Simulation summary

compound; symmetry; functional; remark; excess enthalpy over a mechanical mixture of Pm-3m K3TeH and Pm-3m Cs3TeH [meV/atom]
CsK2TeH; P4/mmm, no. 123; PET-OMat-S (machine-learned potential); doubtful: the cell and its end members may not have kept one structure; 33.60
Cs2KTeH; P4/mmm, no. 123; DFT-PBEsol; doubtful: the cell and its end members may not have kept one structure; 28.58